DFT results

ordered In0.875Al0.125As0.375Sb0.625 in P3m1
functional: PET-OMat-S (machine-learned potential)
atomic volume: 33.1 Å^3/atom

titanium vanadium oxide (TiVO4) in I-4m2
functional: DFT-PBE
net magnetization: 0.16 μ_B/atom

Hg2SeTe in P3m1
functional: MACE-MPA-0 (machine-learned potential)
remark: without LO-TO splitting
highest optical phonon frequency at Γ: 137 cm-1

iron zinc telluride (FeZnTe2) in R3m
functional: DFT-PBE
remark: not the ground state
net magnetization: 0.84 μ_B/atom